crystal & case & theory & remark & result \\
\hline
GaN & N$_\text{i}$–Mn$_\text{Ga}$ complex, charge +1, spin 2, about Cs symmetry, nucleus: Ga with 4 N at 1.93 to 1.96 Å, 3.22 Å from the atom with the most spin, mean of 2 alike & r²SCAN on HSE06 geometries & a state with opposed spins is lower; not HSE06's ground state & nuclear quadrupole coupling constant (NQCC) of gallium-69 -6.32 MHz; integrated spin magnetization in the atom's Voronoi volume 0.010 electrons \\
monoclinic Ga$_2$O$_3$ & Sr$_\text{Ga}$, charge 0, spin 1/2, on the Ga site with 6 O at a mean 2.00 Å, about C1 symmetry, nucleus: Ga with 6 O at 1.93 to 2.06 Å, 4.1 Å from the atom with the most spin & HSE06 & a lower, rearranged state exists & nuclear quadrupole coupling constant (NQCC) of gallium-69 18.1 MHz; electric field gradient asymmetry parameter 0.43; integrated spin magnetization in the atom's Voronoi volume 0.001 electrons; integrated s spin density inside the atomic PAW sphere -0.002 electrons; d contribution to the site's PAW-sphere spin magnetisation 0.003 electrons \\